DFT results

Calculations on a pair made of a Ga substitutional on Zr and a Ga substitutional on Zr in monoclinic ZrO2 in P2_1/c, monoclinic (charge -1, spin 1/2, about C1 symmetry, nucleus: O with 1 Ga at 1.91 Å and 2 Zr at 2.17 to 2.22 Å, 2.5 Å from the atom with the most spin) with HSE06 hybrid DFT (remark: this charge is never the stable one) yield a spin-up minus spin-down p occupation in the atom's PAW sphere of 0.102 electrons.
With HSE06 hybrid DFT, we obtain for a pair made of a Sn substitutional on Ga and a Mn substitutional on Ga in wurtzite GaN (charge +1, spin 2, about C1 symmetry, nucleus: N with 2 Ga at 1.94 to 1.95 Å, 1 Sn at 2.02 Å and 1 Mn at 2.06 Å, 2.06 Å from the atom with the most spin) a spin-up minus spin-down p occupation in the atom's PAW sphere of 0.033 electrons.
With HSE06 hybrid DFT, we obtain for a pair made of a Mg substitutional on Al and a C substitutional on Al in α-Al2O3 (charge -1, spin 1/2, about C1 symmetry, nucleus: O with 1 C at 1.37 Å, 1 Mg at 2.01 Å and 2 Al at 2.08 to 2.12 Å, 1.37 Å from the atom with the most spin) a spin-up minus spin-down p occupation in the atom's PAW sphere of 0.035 electrons.
Calculations on C on Si's site next to Ti on Si's site in beta-Si3N4 in P63/m (charge +1, spin 1/2, about C1 symmetry, nucleus: N with 3 Si at 1.73 Å, 2.8 Å from the atom with the most spin) with HSE06 hybrid DFT yield a spin-up minus spin-down p occupation in the atom's PAW sphere of 0.013 electrons.